* rearranged hexagonal La$_2$O$_3$(0001) surface, hydroxylated with OH groups, with 7.5 Br/nm² substituted one-for-one for OH, surface unit cell of 1.20 nm²: r²SCAN+rVV10 (remark: a rebuilt layer, which a real surface needn't reach) E$_{LUMO}$ − E$_{vac}$ for the upper half of the slab -2.80 eV